{"compound": "Sr₂Mg₁₂Sn₇", "space_group": "P-6", "system": "temperature: 300", "method": "Boltzmann equation in PET-MAD, on a structure that the potential relaxed and DFT didn't", "average κ_L at room temperature (MLIP, BTE) [W/(m·K)]": 1.12, "κ_ph at room temperature along the most thermally conductive direction, from the BTE using a machine learning potential (MLP) [W/(m·K)]": 1.58, "lattice thermal conductivity along the least conductive direction at room temperature (BTE, machine-learned potential) [W/(m·K)]": 0.89, "lattice thermal conductivity anisotropy ratio κ_max/κ_min at room temperature (BTE, machine-learned potential)": 1.77, "isotropic average of κ_l at room temperature in the absence of isotopic disorder (MLFF-based Boltzmann transport calculation) [W/(m·K)]": 1.14, "average phonon linewidth-to-frequency ratio at room temperature from the Boltzmann transport equation with a machine-learned interatomic potential [%]": 2.5}
{"compound": "Mg₂ZnF₆", "space_group": "P321", "system": "temperature: 300", "method": "Boltzmann equation in PET-MAD, on a structure that the potential relaxed and DFT didn't", "average κ_L at room temperature (MLIP, BTE) [W/(m·K)]": 5.68, "κ_ph at room temperature along the most thermally conductive direction, from the BTE using a machine learning potential (MLP) [W/(m·K)]": 5.89, "lattice thermal conductivity along the least conductive direction at room temperature (BTE, machine-learned potential) [W/(m·K)]": 5.27, "lattice thermal conductivity anisotropy ratio κ_max/κ_min at room temperature (BTE, machine-learned potential)": 1.12, "isotropic average of κ_l at room temperature in the absence of isotopic disorder (MLFF-based Boltzmann transport calculation) [W/(m·K)]": 5.75, "τ_4ph⁻¹/τ_tot⁻¹ for heat-carrying phonons at room temperature (machine-learned potential, Boltzmann equation) [%]": 5}